An O atom (neighbours Ga at 1.85 Å (which has 4 O), Zn at 1.97 Å (4 O), Ga at 2.09 Å (5 O), Zn at 2.11 Å (6 O); 2.4 Å from the defect) at interstitial H (charge 0; as H on metal; nearest metals Zn at 1.7 Å, Ga at 2.2 Å, Zn at 2.8 Å, Ga at 2.8 Å and Ga at 3.0 Å) in InGaZnO<sub>4</sub> in the amorphous state was studied in r2SCAN (remark: a learned potential made the glass; this form is never the stable one in HSE06), where its atomic s spin population ρ<sub>s</sub> in the PAW sphere equals 0.003 electrons and its n<sub>p</sub>↑ − n<sub>p</sub>↓ within the atomic PAW sphere equals 0.055 electrons.

Within HSE06 on r²SCAN geometries, an In atom (neighbours O at 2.07, 2.11, 2.13, 2.17 and 2.23 Å; nearest metal Ga at 3.09 Å; 5.04 Å from the defect) at an O vacancy holding one H (charge 0; as H on metal; the missing O was bonded to 3 In and 1 Ga; nearest metals Ga at 2.2 Å, In at 2.4 Å, In at 2.5 Å, In at 2.6 Å and Zn at 3.1 Å) in amorphous In-Ga-Zn oxide (In:Ga:Zn = 1:2:1) (remark: a learned potential made the glass; it may ionize in a larger cell; this form is never the stable one in HSE06) is found to have an atomic s spin population ρ<sub>s</sub> in the PAW sphere of 0.003 electrons, a n<sub>p</sub>↑ − n<sub>p</sub>↓ within the atomic PAW sphere of 0.000 electrons and a net spin of d character in the atom's projector augmented-wave sphere of 0.000 electrons.

An In atom (neighbours O at 2.09, 2.12, 2.18, 2.23 and 2.28 Å; nearest metal Ga at 3.13 Å; 6.49 Å from the defect) at an O vacancy holding one H (charge 0; as H on metal; the missing O was bonded to 3 Ga; nearest metals Ga at 1.7 Å, Ga at 1.8 Å, Ga at 2.2 Å, Ga at 3.4 Å and Ga at 3.5 Å) in amorphous In-Ga-O with In:Ga = 1:5 was studied in LAK on r²SCAN geometries (remark: a learned potential made the glass; it may ionize in a larger cell; this form is never the stable one in HSE06), where its atomic s spin population ρ<sub>s</sub> in the PAW sphere equals 0.006 electrons, its n<sub>p</sub>↑ − n<sub>p</sub>↓ within the atomic PAW sphere equals 0.000 electrons and its net spin of d character in the atom's projector augmented-wave sphere equals 0.000 electrons.

An O atom (neighbours Ga at 1.86 Å (which has 3 O), Zn at 1.97 Å (4 O), In at 2.15 Å (5 O); 2.86 Å from the defect) at an O vacancy (charge +1; the missing O was bonded to 1 Ga and 2 Zn; nearest metals Ga at 1.7 Å, Zn at 2.0 Å, Zn at 2.1 Å, Zn at 3.0 Å and Ga at 3.5 Å) in amorphous multicomponent oxide with In, Ga and Zn cations in a mole ratio of 2:1:3 was studied in HSE06 on r²SCAN geometries (remark: a learned potential made the glass; this form is never the stable one in HSE06), where its atomic s spin population ρ<sub>s</sub> in the PAW sphere equals 0.005 electrons and its n<sub>p</sub>↑ − n<sub>p</sub>↓ within the atomic PAW sphere equals 0.048 electrons.

A Zn atom (neighbours O at 1.86, 1.93 and 1.94 Å; nearest metal Ga at 2.84 Å; 2.45 Å from the defect) at an O vacancy (charge +1; the missing O was bonded to 4 Zn; nearest metals Zn at 1.8 Å, Zn at 2.4 Å, Zn at 2.5 Å, Zn at 2.5 Å and Ga at 3.2 Å) in amorphous Ga-Zn oxide (Ga:Zn = 1:2) was studied in HSE06 on r²SCAN geometries (remark: a learned potential made the glass; this form is never the stable one in HSE06), where its atomic s spin population ρ<sub>s</sub> in the PAW sphere equals 0.006 electrons, its n<sub>p</sub>↑ − n<sub>p</sub>↓ within the atomic PAW sphere equals 0.008 electrons and its net spin of d character in the atom's projector augmented-wave sphere equals 0.004 electrons.

Within r2SCAN, a Ga atom (neighbours O at 1.87, 1.89, 1.92, 1.95 and 1.97 Å; nearest metal Ga at 2.82 Å; 4.1 Å from the defect) at an O vacancy (charge +1; the missing O was bonded to 3 Ga; nearest metals Ga at 2.0 Å, Ga at 2.4 Å, Ga at 2.5 Å, Ga at 3.1 Å and Zn at 3.5 Å) in amorphous Ga-Zn-O with Ga:Zn = 5:1 (remark: a learned potential made the glass; this form is never the stable one in HSE06) is found to have an atomic s spin population ρ<sub>s</sub> in the PAW sphere of 0.002 electrons, a n<sub>p</sub>↑ − n<sub>p</sub>↓ within the atomic PAW sphere of 0.000 electrons and a net spin of d character in the atom's projector augmented-wave sphere of 0.001 electrons.

Within HSE06 on r²SCAN geometries, an O atom (neighbours Ga at 1.83 Å (which has 4 O), Ga at 1.84 Å (4 O), Ga at 1.90 Å (3 O); 2.99 Å from the defect) at an O vacancy holding one H (charge 0; as H on metal; the missing O was bonded to 4 Ga; nearest metals Ga at 1.6 Å, Ga at 2.0 Å, Ga at 2.2 Å, Ga at 2.2 Å and Ga at 3.3 Å) in Ga<sub>2</sub>O<sub>3</sub> in the amorphous state (remark: a learned potential made the glass; it may ionize in a larger cell; this form is never the stable one in HSE06) is found to have an atomic s spin population ρ<sub>s</sub> in the PAW sphere of 0.012 electrons and a n<sub>p</sub>↑ − n<sub>p</sub>↓ within the atomic PAW sphere of 0.041 electrons.

Within r2SCAN, a Zn atom (neighbours O at 1.94, 1.95, 1.98 and 2.02 Å; nearest metal Zn at 2.90 Å; 4.73 Å from the defect) at an O vacancy holding one H (charge 0; as H on metal; the missing O was bonded to 1 Ga and 3 Zn; nearest metals Ga at 1.6 Å, Zn at 2.0 Å, Zn at 2.1 Å, Zn at 2.8 Å and Ga at 3.2 Å) in amorphous Ga-Zn-O with Ga:Zn = 1:5 (remark: a learned potential made the glass; this form is never the stable one in HSE06) is found to have an atomic s spin population ρ<sub>s</sub> in the PAW sphere of 0.002 electrons, a n<sub>p</sub>↑ − n<sub>p</sub>↓ within the atomic PAW sphere of 0.002 electrons and a net spin of d character in the atom's projector augmented-wave sphere of 0.001 electrons.

Within LAK on r²SCAN geometries, an In atom (neighbours O at 2.08, 2.18, 2.22, 2.26 and 2.28 Å; nearest metal In at 3.01 Å; 1.88 Å from the defect) at an O vacancy (charge +1; the missing O was bonded to 3 In; nearest metals In at 1.5 Å, In at 1.9 Å, In at 3.4 Å, Zn at 3.5 Å and In at 3.5 Å) in amorphous In-Zn-O with In:Zn = 2:1 (remark: a learned potential made the glass; it may ionize in a larger cell; this form is never the stable one in HSE06) is found to have an atomic s spin population ρ<sub>s</sub> in the PAW sphere of 0.028 electrons, a n<sub>p</sub>↑ − n<sub>p</sub>↓ within the atomic PAW sphere of 0.035 electrons and a net spin of d character in the atom's projector augmented-wave sphere of 0.012 electrons.

Within r2SCAN, a Zn atom (neighbours O at 1.91, 1.91 and 2.00 Å; nearest metal Zn at 2.80 Å; 4.52 Å from the defect) at an O vacancy (charge +1; the missing O was bonded to 2 Ga and 1 Zn; nearest metals Ga at 1.9 Å, Zn at 1.9 Å, Ga at 2.5 Å, Zn at 3.0 Å and Ga at 3.4 Å) in amorphous Ga-Zn-O with Ga:Zn = 1:1 (remark: a learned potential made the glass; this form is never the stable one in HSE06) is found to have an atomic s spin population ρ<sub>s</sub> in the PAW sphere of 0.001 electrons, a n<sub>p</sub>↑ − n<sub>p</sub>↓ within the atomic PAW sphere of 0.001 electrons and a net spin of d character in the atom's projector augmented-wave sphere of 0.001 electrons.

An O atom (neighbours Ga at 1.90 Å (which has 3 O), Ga at 1.93 Å (4 O), Zn at 2.11 Å (4 O), Ga at 2.21 Å (5 O); 2.8 Å from the defect) at an O vacancy (charge +1; the missing O was bonded to 1 Ga and 3 Zn; nearest metals Zn at 1.4 Å, Ga at 1.6 Å, Ga at 3.2 Å, Zn at 3.2 Å and Ga at 3.6 Å) in amorphous multicomponent oxide with In, Ga and Zn cations in a mole ratio of 1:3:2 was studied in LAK on r²SCAN geometries (remark: a learned potential made the glass; this form is never the stable one in HSE06), where its atomic s spin population ρ<sub>s</sub> in the PAW sphere equals 0.004 electrons and its n<sub>p</sub>↑ − n<sub>p</sub>↓ within the atomic PAW sphere equals 0.051 electrons.